Calculated properties

Task: estimate the G0W0@ωB97X-D3(BJ)//ωB97X-D3(BJ) result for gaseous HNEtMe (name: ethylmethylamine) (remark: not checked against measurements).
Answer: binding energy of occupied level 10 counted down from the HOMO, degenerate levels counted once 20.2 eV, binding energy of occupied level 11 counted down from the HOMO, degenerate levels counted once 21.7 eV, binding energy of occupied level 12 counted down from the HOMO, degenerate levels counted once 24.1 eV and binding energy of occupied level 13 counted down from the HOMO, degenerate levels counted once 28.2 eV